Simulation summary

Crystal, Symmetry, Case, Functional, Mean outward shift of the defect site's first shell of neighbours [Å], Largest shift of a host atom [Å]
tetragonal SrTiO₃, I4/mcm, "neutral V_Ti center, 40-atom cell", DFT (PBEsol), 0.092, 0.164